DFT results

r2SCAN+U predicts that Fr3V3O8 in P-3m1, No. 164 has a m* of holes parallel to the (001) plane of 3.5 m₀.